| crystal | system | functional | remark | ¹⁸⁹Os anisotropic hyperfine parameter b (A∥ = a + 2b) [MHz] |
|---|---|---|---|---|
| Si-I | interstitial Os atom, charge -1, spin 1/2, about D2d symmetry, nucleus: Os with 10 Si at 2.46 to 2.71 Å, part of the defect and with the most spin | PBEsol on HSE06 geometries | transition-metal guests' couplings missed their lab check; the orbital term is left out, and may be large; the isotropic part lacks core polarization | -20.6 |